Simulation summary

InGa4AlSb6 (space group P3m1) (-1.5% uniaxial strain along [11-20]) was studied in HSEsol, where its calculated band gap equals 0.35 eV.